Computed values

orthorhombic LaScO$_3$(111)/β-Mo$_2$N(101) junction, which rearranged / r2SCAN+rVV10 (remark: this method missed its lab check) / film's out-of-plane static permittivity 29.6
rock-salt MgO(100)/cubic TiN(100) junction / r2SCAN+rVV10 (remark: this method missed its lab check) / film's out-of-plane static permittivity 9.83
ferroelectric orthorhombic ZrO$_2$(210)/β-Mo$_2$N(101) junction, which rearranged / r2SCAN+rVV10 (remark: this method missed its lab check) / film's out-of-plane static permittivity 22.6
orthorhombic CaZrO$_3$(100)/rutile RuO$_2$(100) junction / r2SCAN+rVV10 (remark: this method missed its lab check) / film's out-of-plane static permittivity 27.8
rhombohedral YOF(0001)/monolayer MoSe$_2$ junction / r2SCAN+rVV10 (remark: this method missed its lab check) / film's out-of-plane static permittivity 11.3
cubic BaZrO$_3$(100)/fcc Au(100) junction / r2SCAN+rVV10 (remark: it rests on a soft mode; this method missed its lab check) / film's out-of-plane static permittivity 49.3
rhombohedral YOF(0001)/fcc Al(100) junction / r2SCAN+rVV10 (remark: this method missed its lab check) / film's out-of-plane static permittivity 11.3
SiO$_2$(100) (I-42d)/hexagonal WC(11-20) junction / r2SCAN+rVV10 (remark: this method missed its lab check) / film's out-of-plane static permittivity 3.79
Cmc21 Si2N2O(010) on Im-3m Nb(100) / r2SCAN+rVV10 (remark: this method missed its lab check) / film's out-of-plane static permittivity 6.13
hexagonal Si$_3$N$_4$(0001)/tetragonal WSi$_2$(110) junction / r2SCAN+rVV10 (remark: this method missed its lab check) / film's out-of-plane static permittivity 7.77
tetragonal TeO$_2$(110)/cubic CoSi$_2$(111) junction, which rearranged / r2SCAN+rVV10 (remark: this method missed its lab check) / film's out-of-plane static permittivity 21.4
Fm-3m SrF2(110) on Fm-3m Pd(110) / r2SCAN+rVV10 (remark: this method missed its lab check) / film's out-of-plane static permittivity 6.40
Fm-3m MgO(100) on Fm-3m Pt(100) / r2SCAN+rVV10 (remark: this method missed its lab check) / film's out-of-plane static permittivity 9.81
P-3m1 Ca(OH)2(0001) on monolayer MoS2 / r2SCAN+rVV10 (remark: this method missed its lab check) / film's out-of-plane static permittivity 4.29
hexagonal AlN(10-10)/δ-NbN(100) junction / r2SCAN+rVV10 (remark: this method missed its lab check) / film's out-of-plane static permittivity 7.88
P21 HfZrO4(10-2) on Fm-3m Pt(111) / r2SCAN+rVV10 (remark: this method missed its lab check) / film's out-of-plane static permittivity 20.8
monoclinic Al$_2$O$_3$(100)/fcc Pt(100) junction / r2SCAN+rVV10 (remark: this method missed its lab check) / film's out-of-plane static permittivity 8.11
cubic BaF$_2$(111)/monolayer WS$_2$ junction / r2SCAN+rVV10 (remark: this method missed its lab check) / film's out-of-plane static permittivity 7.40
cubic ZrO$_2$(111) (distorted by relaxation)/hexagonal WN(0001) junction / r2SCAN+rVV10 (remark: it rests on a soft mode; this method missed its lab check) / film's out-of-plane static permittivity 36.0
SiO$_2$(101) (P4$_1$2$_1$2)/monolayer MoS$_2$ junction / r2SCAN+rVV10 (remark: this method missed its lab check) / film's out-of-plane static permittivity 4.08
P21/c ZrO2(110) on P63/mmc Ti(10-10), which rearranged / r2SCAN+rVV10 (remark: this method missed its lab check) / film's out-of-plane static permittivity 21.4
HfO$_2$(011) (Pbca)/fcc Pt(111) junction / r2SCAN+rVV10 (remark: this method missed its lab check) / film's out-of-plane static permittivity 20.0
rock-salt MgO(100)/cubic Fe(100) junction / r2SCAN+rVV10 (remark: this method missed its lab check) / film's out-of-plane static permittivity 9.77
c-BN(110)/fcc Rh(110) junction / r2SCAN+rVV10 (remark: this method missed its lab check) / film's out-of-plane static permittivity 7.13
rhombohedral AlF$_3$(10-14)/fcc Al(110) junction / r2SCAN+rVV10 (remark: this method missed its lab check) / film's out-of-plane static permittivity 4.99
tetragonal Zr$_3$GeO$_8$(101)/hexagonal WN(0001) junction / r2SCAN+rVV10 (remark: this method missed its lab check) / film's out-of-plane static permittivity 26.4
monoclinic HfO$_2$(11-1)/cubic TiN(100) junction / r2SCAN+rVV10 (remark: this method missed its lab check) / film's out-of-plane static permittivity 17.0
fluorite CaF$_2$(110)/cubic ZrN(100) junction / r2SCAN+rVV10 (remark: carriers leaked into the film; this method missed its lab check) / film's out-of-plane static permittivity 6.96
orthorhombic SrHfO$_3$(010)/fcc Pt(100) junction / r2SCAN+rVV10 (remark: this method missed its lab check) / film's out-of-plane static permittivity 28.6
Fm-3m ZrO2(110) on Im-3m W(110) / r2SCAN+rVV10 (remark: it rests on a soft mode; this method missed its lab check) / film's out-of-plane static permittivity 37.4
I41/amd ZrSiO4(110) on Im-3m Fe(110) / r2SCAN+rVV10 (remark: this method missed its lab check) / film's out-of-plane static permittivity 12.4
orthorhombic SrZrO$_3$(010)/fcc Pt(100) junction / r2SCAN+rVV10 (remark: it rests on a soft mode; this method missed its lab check) / film's out-of-plane static permittivity 34.5